According to MS-PBEl, Zr on the Y site (ZrY) (site 1 of 3) in Y7Rh3 [No. 186] (1 in 28) has a mean density of states in a window of roughly ±0.4 eV centred on EF of 1.091 states/eV per atom.

At the SG4 level, Sb on the Hf site (SbHf) in HfNi2Si2 [No. 139] (1 in 5) shows a mean density of states in a window of roughly ±0.4 eV centred on EF of 0.519 states/eV per atom.

At the AM05 level, Mg on the Al site (MgAl) in CaF2-type platinum dialuminide (1 in 16) shows a mean density of states in a window of roughly ±0.4 eV centred on EF of 0.384 states/eV per atom.

According to N12, Co3Ru3Ni2Cu6 [No. 38] has a mean density of states in a window of roughly ±0.4 eV centred on EF of 1.044 states/eV per atom, a spin polarization P close to the Fermi level of -5.48 % and a max. atomic spin moment ms of 1.341 Bohr magnetons.